First-principles data

Crystal & Space group & System & Functional & Remark & Result \\
\hline
diamond-cubic Ge & Fd-3m & interstitial F, charge -1, no free-carrier scattering & PBEsol (partly with r2SCAN force constants) + T-matrix and Boltzmann transport & the same calculation in r2SCAN missed its lab check on dopants that give free carriers; the host's gap nearly or wholly closes in this functional & critical defect concentration for a 10% drop in κ$_L$ at 300 K 3.9e+19 cm^-3 \\
gaseous ZrCl4(NMe3) & - & name: tetrachloro(trimethylamine)zirconium & PBE0-D3(BJ)//ωB97X-D3(BJ) & not checked against measurements & vertical ionization energy 10.21 eV; adiabatic ionization potential (cation consists of loosely bound fragments) 8.23 eV; EA (vertical) 0.79 eV; adiabatic electron affinity (EA_a) 1.19 eV; E(neutral) − E(anion) at the anion's equilibrium geometry 1.53 eV \\
wurtzite GaN with Sc on 25% of the cation sites & - & (0001) film at 0% biaxial strain, one quasi-random Ga36Sc12N48 cell & DFT-PBEsol & not checked against measurements & ε$_⊥$^S (static, E ⊥ c) 10.98; static k value along c at fixed strain 13.21 \\
wurtzite-phase AlN(0001) capacitor with SrO-terminated SrRuO$_3$(001) top and bottom electrodes shorted together & - & 8 cation layers in the film, cubic perovskite-type SrRuO$_3$ strained to the film's in-plane lattice, sharp-interface monodomain model & PBEsol with a finer k-mesh on r2SCAN+rVV10 geometries & the same calculation in r2SCAN+rVV10 missed its lab check; an electrode reconstructed; carriers spilled into the film in r2SCAN+rVV10, so barriers and fields reflect a pinned band edge, not the interface; includes any change in the interface's bonding & Φ$_n$(P away from electrode) − Φ$_n$(P toward electrode) 4.50 eV \\
β-phase Si$_3$N$_4$ (0001) surface with areal densities of 6.0 NH$_2$/nm² and 6.0 NH/nm² & - & band of the bend of NH bonded to two Si (mixed with the antisymmetric Si-N stretch of NH bonded to two Si; one mode per cell) at the reacting site after the step N-H* + Hf(NEtMe)4 → N-Hf(NEtMe)3* + HNEtMe, lateral cell size 1.5 nm² & rev-vdW-DF2 & such values missed their lab check in r2SCAN+rVV10; the product may have lower forms & ν̃_harm 1128 1/cm \\
gas-phase dissociative electron attachment e⁻ + Mo(NtBu)2 → Mo(NtBu)⁻ + NtBu & - & - & ωB97M-V//ωB97X-D3(BJ) & not checked against measurements; a ground state's spin is unsure & thermochemical onset at 0 K 3.75 eV \\
isolated neutral Fe–La atom pair & - & lowest electronic state found, head-on collision, vs. center-of-mass energy & scalar-relativistic MP2 & not checked against measurements; far from CCSD(T), as second order isn't enough & minimum internuclear distance at a collision energy of 30 eV 1.264 Å \\
the gas-phase dissociation NiCl2(OH2) → NiCl2 + H2O & - & - & r2SCAN-D4//ωB97X-D3(BJ) & not checked against measurements & bond dissociation energy D_0 0.73 eV \\